the reaction Ru(CH2CHCHCH2)* + O* → Ru(CH2CHCHCH)* + OH* on Ru(10-15)
functional: optB88-vdW//rev-vdW-DF2
remark: this method puts whole depositions too far uphill
reaction energy (each species adsorbed separately): 0.16 eV

dissociation of adsorbed C<sub>2</sub>H<sub>4</sub> into 2 adsorbed CH<sub>2</sub> on Mo(110)
functional: optB88-vdW//rev-vdW-DF2
remark: not checked against measurements
reaction energy (each species adsorbed separately): -0.05 eV

amorphous InGaZnO<sub>4</sub> surface bearing 6.9 OH groups per nm², reaction [C4H9S]* + Hf(NMe2)4 → NMe2* + [C4H9S]Hf(NMe2)3 (Hf(NMe2)4 = tetrakis(dimethylamido)hafnium) at a full inhibitor layer of butanethiol (bound by BuSH + OH* → C4H9S* + H2O; 5.2 per nm²), slab cell with a surface area of 1.16 nm²
functional: HSE06-D3(BJ)//r2SCAN+rVV10
remark: not checked against measurements; one patch of a glass that a learned potential made; the slab has a lower form
reaction energy (from the separated reactants to the adsorbed products): 0.38 eV

the reaction CH3OH* + Cl* → CH3O* + HCl* on Rh(111) precovered with 6.0 Cl per nm², 1.01 nm² cell
functional: RPBE//rev-vdW-DF2
remark: not checked against measurements
reaction energy (each species adsorbed separately): 1.16 eV

methylated amorphous SiO2 (a model of SiOCH), with 2.8 Si-CH3 and 1.4 OH per nm², reaction [C2H3O2]* + Ru(dmpd)2 → dmpd* + [C2H3O2]Ru(dmpd) (Ru(dmpd)2 = bis(2,4-dimethylpentadienyl)ruthenium) at a full inhibitor layer of acetic acid (bound by AcOH + OH* → C2H3O2* + H2O; 0.7 per nm²), 1.45 nm² cell
functional: r2SCAN+rVV10
remark: not checked against measurements; one patch of a glass that a learned potential made; the slab may have a lower form
reaction energy (from the separated reactants to the separated products): 1.65 eV

amorphous Al<sub>2</sub>O<sub>3</sub> surface bearing 7.2 OH groups per nm², reaction O-[C4H12NSi]* + MoO2Br2 → O-MoOBr2(O[C4H12NSi])* at a full inhibitor layer of bis(dimethylamino)dimethylsilane (bound by SiMe2(NMe2)2 + H* → SiC4H12N* + C2H7N; 1.8 per nm²), less one molecule per cell,, slab cell with a surface area of 1.11 nm²
functional: optB88-vdW//r2SCAN+rVV10
remark: not checked against measurements; one patch of a glass that a learned potential made; other bonds change too; the slab has a lower form
reaction energy (from the separated reactants to the adsorbed products): -1.02 eV

elementary step CHCHCHCHCHO* + O* → CHCHCHCCHO* + OH* on Cu(111)
functional: rev-vdW-DF2
remark: not checked against measurements
reaction energy (each species adsorbed separately): -0.06 eV

the reaction CH3CH2CH2CH2* → CH3CH2CHCH2* + H* on Ir(211)
functional: RPBE//rev-vdW-DF2
remark: not checked against measurements
reaction energy (each species adsorbed separately): -0.59 eV

SiOₓ glass (x = 1.5, simulated as Si<sub>44</sub>O<sub>66</sub>), reaction Si-Si + H2O → Si-OH + H-Si of one molecule with one Si-Si bond, at one 2.42 Å bond picked for a low transition state and for a low product, with the attacked Si bonded to 2 O and 2 Si, and the leaving Si to 2 O and 2 Si at angles of 102°, 111° and 117° to the bond
functional: PBE0-D3(BJ) on r2SCAN+rVV10 geometries
remark: the same calculation in r2SCAN+rVV10 missed its lab check on reaction energies; the glass is a bond-switching model
reaction energy (from the free gas and the empty glass, negative if favourable): -1.29 eV

reaction Mo(N(CH3)2)4(NH2)* → Mo(N(CH3)2)4(NH)* + H* on Mo/N-terminated β-Mo2N(001)
functional: rev-vdW-DF2
remark: this method puts whole depositions too far uphill
reaction energy (each species adsorbed separately): -0.48 eV

reaction CH2CCH* → CH2C* + CH* on Si/Ti-terminated C54-TiSi2(131) (axes a < b < c)
functional: rev-vdW-DF2
remark: not checked against measurements
reaction energy (each species adsorbed separately): 0.05 eV

NiSi(010) surface step HCO(ad) → CH(ad) + O(ad) (Ni/Si-terminated, cell edges b < a < c)
functional: optB88-vdW//rev-vdW-DF2
remark: not checked against measurements
reaction energy (each species adsorbed separately): -1.15 eV

surface dissociation step HCHO* + * → CH<sub>2</sub>* + O* on Co/Si-terminated CoSi(100)
functional: rev-vdW-DF2
remark: not checked against measurements
reaction energy (each species adsorbed separately): -0.47 eV

amorphous Ta2O5 with 4.7 OH per nm², reaction O-H* + MoO2Cl2 → O-MoOCl2(OH)* at a full inhibitor layer of acetic acid (bound by AcOH + OH* → C2H3O2* + H2O; 3.9 per nm²), less one molecule per cell,, 1.27 nm² cell
functional: HSE06-D3(BJ)//r2SCAN+rVV10
remark: not checked against measurements; one patch of a glass that a learned potential made; other bonds change too; the slab has a lower form
reaction energy (from the separated reactants to the adsorbed products): -1.18 eV

otherwise passivated Si(110):H surface, reaction Si2H5* + H* → SiH2* + SiH4(g) (elimination from an adsorbed fragment; the group's SiH3 leaves with the other site's H, and its Si atom bonds to that site) at two bonded surface atoms (Ge-Si2H5 and Ge-H), lateral cell size 1.25 nm²
functional: HSE06-D3(BJ)//r2SCAN+rVV10 with a CCSD(T) cluster correction
remark: not checked against measurements
reaction energy (to the separated products): 1.61 eV
reaction energy (to the adsorbed products, before desorption): 1.40 eV
desorption energy of the gaseous product: 0.21 eV

surface reaction MoH<sub>2</sub>(a) → MoH(a) + H(a) on the Si termination of hexagonal MoSi<sub>2</sub>(10-11)
functional: r2SCAN+rVV10//rev-vdW-DF2
remark: this method puts whole depositions too far uphill; the surface itself rearranges; an adsorbed atom has sunk below the surface
reaction energy (each species adsorbed separately): -0.01 eV

dimer-reconstructed Si(100)-(2×1) surface with each dimer atom capped by one Cl, etch step Cl(g) → Cl (on its neighbour Si), with the surface's Ge-Si (the named bond) parted (the first reaction of Cl• near the Ge-Si dimer bond of (*Si)2(*SiCl)GeCl; Ge in place of the reacting Si atom), A = 1.18 nm² per surface cell
functional: HSE06-D3(BJ)//r2SCAN+rVV10
remark: not checked against measurements; the path was followed in a higher electronic state; without the halogen atom's spin-orbit coupling
reaction energy (from the separated reactants to the product): -1.68 eV

hydrogen-covered Si(001)-(2×1) surface, apart from the reaction site, with one arsenic atom directly underneath that site, reaction Ge2H6(g) → GeH3* + GeH3* (dissociative adsorption) at the two atoms of one dimer (bare Si and bare Si), lateral cell area of 2.36 nm²
functional: HSE06-D3(BJ)//r2SCAN+rVV10
remark: not checked against measurements; its electronic state is in doubt
reaction energy (from the separated reactants to the product): -1.89 eV

AlN glass, reaction Al-N + NH3 → Al-NH2 + H-N of one molecule with one Al-N bond, at one 2.06 Å bond picked as typical, with the attacked Al bonded to 4 N, and the leaving N to 5 Al at angles of 90°, 96°, 110° and 154° to the bond
functional: r2SCAN on r2SCAN+rVV10 geometries
remark: the same calculation in r2SCAN+rVV10 missed its lab check on reaction energies; a learned potential made the glass; other bonds change too; the search is unsure in glasses with a metal; the molecule falls apart with no barrier; includes a lasting rearrangement of the glass
reaction energy (from the free gas and the empty glass, negative if favourable): 3.28 eV

Ti(NH<sub>3</sub>)I<sub>3</sub>* → Ti(NH<sub>2</sub>)(HI)I<sub>2</sub>* on N/Ti-terminated TiN(100)
functional: r2SCAN+rVV10//rev-vdW-DF2
remark: this method puts whole depositions too far uphill; a bond is so stretched that an adsorbate may be little more than its pieces
reaction energy (each species adsorbed separately): 1.42 eV

reaction Al(Me-amd)(CH3)* → Al(Me-amd)* + CH3* on Co(0001), Me-amd: N,N'-dimethylacetamidinate
functional: rev-vdW-DF2
remark: this method puts whole depositions too far uphill
reaction energy (each species adsorbed separately): -0.10 eV

the reaction Co(Cp)* → Co* + (Cp)* on Si-terminated CoSi2(111) precovered with 16.1 Si per nm², 1.12 nm² cell
functional: RPBE//rev-vdW-DF2
remark: this method puts whole depositions too far uphill
reaction energy (each species adsorbed separately): 1.24 eV

surface dissociation step AlH<sub>2</sub>(CH<sub>3</sub>)* + * → AlH(CH<sub>3</sub>)* + H* on Al/Ni-terminated NiAl(110)
functional: optB88-vdW//rev-vdW-DF2
remark: this method puts whole depositions too far uphill
reaction energy (each species adsorbed separately): -0.13 eV

surface decomposition of AlHI<sub>2</sub>* to AlHI* + I* on the Al termination of Al<sub>3</sub>Ti(110)
functional: r2SCAN+rVV10//rev-vdW-DF2
remark: this method puts whole depositions too far uphill
reaction energy (each species adsorbed separately): 0.26 eV

surface step SiH<sub>2</sub>N(CH<sub>3</sub>)<sub>2</sub>(ads) → SiHN(CH<sub>3</sub>)<sub>2</sub>(ads) + H(ads) on CsCl-structured RuSi(110) with mixed Ru/Si termination
functional: rev-vdW-DF2
remark: not checked against measurements
reaction energy (each species adsorbed separately): 0.17 eV

chlorinated rutile TiO<sub>2</sub>(110) surface with 2.6 terminal and 2.6 bridging Cl atoms per nm², etch step *TiCl2 + HCl(g) → *TiCl2-Cl + H (on 1 O) (HCl splitting its H-Cl bond), starting coordination of one Ti at the site: 4 O at 1.83, 1.84, 1.96, 2.01 Å + 2 Cl at 2.47, 2.50 Å, A<sub>cell</sub> = 1.15 nm²
functional: r2SCAN+rVV10
remark: not checked against measurements; includes the strain of a crowded layer; other bonds change too; sensitive to the slab's thickness; the product isn't quite the equation's
reaction energy (from the separated reactants to the product): -0.27 eV

surface decomposition of CH<sub>3</sub>CNCH<sub>3</sub>* to CH<sub>3</sub>NCCH<sub>2</sub>* + H* on the Al termination of RuAl(100)
functional: r2SCAN+rVV10//rev-vdW-DF2
remark: not checked against measurements
reaction energy (each species adsorbed separately): 0.39 eV

CH<sub>2</sub>NH(ads) → CH<sub>2</sub>(ads) + NH(ads) on W(110)
functional: r2SCAN+rVV10//rev-vdW-DF2
remark: not checked against measurements
reaction energy (each species adsorbed separately): -1.27 eV

the reaction Ir(CH3CH(CH2)CH3)(CO)3* → Ir(CO)3* + CH3CH(CH2)CH3* on Al/Ir-terminated IrAl(110)
functional: r2SCAN+rVV10//rev-vdW-DF2
remark: this method puts whole depositions too far uphill
reaction energy (each species adsorbed separately): -0.01 eV

surface reaction Ta((CH<sub>3</sub>)<sub>3</sub>CN)(ads) → Ta(ads) + (CH<sub>3</sub>)<sub>3</sub>CN(ads) on TaSi<sub>2</sub>(10-12) (Si termination)
functional: RPBE//rev-vdW-DF2
remark: this method puts whole depositions too far uphill
reaction energy (each species adsorbed separately): 0.83 eV

CH<sub>3</sub>N(CH<sub>2</sub>)CH<sub>2</sub>CH(CH<sub>3</sub>)O* → CH<sub>3</sub>CH(O)CH<sub>2</sub>N(CH<sub>2</sub>)CH<sub>2</sub>* + H* step on the Ni-terminated δ-Ni<sub>2</sub>Si(100) slab (axes b < a < c)
functional: RPBE//rev-vdW-DF2
remark: not checked against measurements
reaction energy (each species adsorbed separately): 0.15 eV

reaction Ti(CH2)* → Ti* + CH2* on Al-terminated γ-TiAl(110)
functional: r2SCAN+rVV10//rev-vdW-DF2
remark: this method puts whole depositions too far uphill; the energy of spin polarization is rev-vdW-DF2's; the slab's lower magnetic state isn't used
reaction energy (each species adsorbed separately): 0.37 eV